Computed values

perovskite-type SrZrO3 with 2 Nd and 1 vacancy, both on the Sr sublattice, per 8 formula units, lowest-energy ordering sampled, stress-free Pm structure
functional: r2SCAN+rVV10
remark: not checked against measurements
average Nd bond length: 2.521 angstrom
minimum first-shell bond length R_min of Nd: 2.388 angstrom
effective coordination number of Nd: 7.9
greatest distance of any Nd atom from its ideal site: 0.32 angstrom
average Sr bond length: 2.644 angstrom
minimum first-shell bond length R_min of Sr: 2.450 angstrom